Crystal; Space group; Theory; net magnetization [μB/atom]
hexagonal ordered Ba0.25Ca0.75Se; P6_3/mmc; PBE; 0.0